DFT results

| Formula | Symmetry | System | Theory | Remark | Result | lab value |
|---|---|---|---|---|---|---|
| Pb3ZnS3Te | R3m | - | DFT (PBEsol) | - | CBM effective mass 0.40 m0 | - |
| rhombohedral KNbO3 | R3m | +1% biaxial strain in the (11-20) plane | r2SCAN meta-GGA | - | strain-induced change in total energy 1.932 meV atom⁻¹; average in-plane normal stress (+ tensile, − compressive) 2.335 GPa | - |
| lithium zirconium chloride Li2ZrCl6 | R-3 | - | rev-vdW-DF2 | - | C33 27.94 GPa; C44 6.47 GPa; Hill-averaged Poisson ratio 0.250 | - |
| Sr2SiO4 | P2_1/m | - | revPBE0 | - | bulk elastic modulus 61 GPa | - |
| Be2Zn4S2Te3Se | C2 | - | vdW-DF3-opt1 | - | CBM effective mass 0.16 m0 | - |
| intermetallic CaLa | P4/nmm | - | DFT (PBEsol) | - | heat of formation 0.03 eV atom⁻¹ | - |
| Pb2GeSi7 | Imm2 | - | HSE06 hybrid DFT | doubtful: it includes the strain energy of another functional's geometry | heat of formation 0.24 eV atom⁻¹ | - |
| rock-salt InP | Fm-3m | -2.25% uniaxial strain along [111] | optB86b-vdW | - | DOS within ~0.2 eV of E_F 0.544 states/eV per atom; average Fermi velocity 7.181 10⁵ m/s; strain-induced change in total energy 3.036 meV atom⁻¹; uniaxial normal stress (compression negative) -1.943 GPa | - |
| Ta2VFeCo2 | C2/m | - | WC | - | atomic volume 12.8 A^3/atom | - |
| intermetallic HfPtPdZn | I-4m2 | - | PET-OMAD-S (machine-learned potential) | - | atomic volume 15.6 A^3/atom | - |
| intermetallic Ni5Al3 | Cmmm | under biaxial strain of +2% in the (010) plane | r2SCAN meta-GGA | - | cell parameter a 6.721 angstrom; b-axis lattice constant 7.228 angstrom; lattice constant c 3.800 angstrom; crystallographic density D_x 6.737 g cm⁻³; avg. NN distance r_NN 2.442 angstrom; shortest Ni nearest-neighbour distance 2.412 angstrom | unstrained Ni5Al3 (Cmmm): density 6.7 g/cm³ |
| Pb2MgSSe2 | Imm2 | uniaxial [100] strain of +1.5%, laterally clamped | TM | - | calculated E_gap 0.58 eV | - |